Simulation summary

hydroxylated m-HfO2(-111) surface (OH coverage: 2.3 nm⁻² terminal, 2.3 nm⁻² bridging), loss peak (mostly the O-H stretch of OH bonded to Hf) in the infrared difference spectrum (after less before, reacting groups only, field normal to the surface, 20 cm-1 line width) of the step O-H* + SiMe2(NMe2)2 → O-SiMe2(NMe2)* + HNMe2, 1.3 nm² per periodic cell
functional: r2SCAN+rVV10
remark: not checked against measurements; the product may have lower forms
infrared intensity lost (per cell, as that of one line of the same height): 13 km/mol